Computed values

Task: estimate the r2SCAN result for BrO4Y3 in R-3m, #166.
Answer: formation energy -3.56 eV/atom

Q: What does HSE06+D3 give for BrCaMgSb in P-3m1, #164?
A: The formation energy is -1.35 eV/atom.

Q: What does r2SCAN give for Ag2Li2Pd in P4/mmm, #123?
A: The formation energy is -0.24 eV/atom.

Q: What does r2SCAN give for KCO3 in P-1?
A: The formation energy is -1.53 eV/atom.

Q: What does r2SCAN give for AlCsO2 in Fd-3m, #227?
A: The formation energy is -2.77 eV/atom.

Q: What does r2SCAN+rVV10 give for HgSnCl2 in P-3m1?
A: The formation energy is -0.50 eV/atom.

Task: estimate the r2SCAN result for AcBaTl2 in P4/mmm, #123.
Answer: formation energy -0.48 eV/atom

Q: What does r2SCAN+rVV10 give for Ca3ZrN4 in I4/mmm?
A: The formation energy is -1.13 eV/atom.

Task: estimate the r2SCAN+rVV10 result for GaHfS5Sc in P-3m1, #164.
Answer: formation energy -1.60 eV/atom

Task: estimate the r2SCAN result for KAuS2 in P4/mbm.
Answer: formation energy -0.70 eV/atom

Task: estimate the r2SCAN+rVV10 result for BaLi2Sb2Sr in P63/mmc, #194.
Answer: formation energy -1.12 eV/atom

Task: estimate the r2SCAN+U result for MnO2Zn in P3m1, #156.
Answer: formation energy -1.82 eV/atom

Q: What does r2SCAN+rVV10 give for Be4O13S3 in F-43c, #219?
A: The formation energy is -2.07 eV/atom.

Q: What does HSE06+D3 give for Br3Lu in R-3, #148?
A: The formation energy is -2.03 eV/atom.

Task: estimate the r2SCAN result for Be2Ga2Te5 in C2, #5.
Answer: formation energy -0.42 eV/atom

Q: What does optB86b-vdW give for cotunnite-type PbBr2 in Pnma?
A: The formation energy is -0.93 eV/atom.
When it is measured, the formation enthalpy is -277.4 kJ/mol (298 K).

Q: What does r2SCAN give for O7Rb2W2 in P21/c, #14?
A: The formation energy is -2.39 eV/atom.

Task: estimate the r2SCAN+rVV10 result for Au2BaO28S8 in P-1, #2.
Answer: formation energy -1.29 eV/atom

Task: estimate the r2SCAN+U result for delafossite AgFeO2 in R-3m, #166.
Answer: formation energy -1.17 eV/atom

Q: What does r2SCAN+rVV10 give for AgNO3 phase II?
A: The formation energy is -0.33 eV/atom.
When AgNO3 (Pbca) is measured, the formation enthalpy is -124 kJ/mol (298 K).

Task: estimate the r2SCAN result for Cl4Hg5 in C2/m, #12.
Answer: formation energy -0.62 eV/atom

Q: What does r2SCAN give for ScVN2 in P63/mmc?
A: The formation energy is -1.70 eV/atom.

Q: What does r2SCAN+U give for CoF4Li2 in C2/m, #12?
A: The formation energy is -2.80 eV/atom.

Q: What does r2SCAN+rVV10 give for AsNaTe2 in R-3m, #166?
A: The formation energy is -0.41 eV/atom.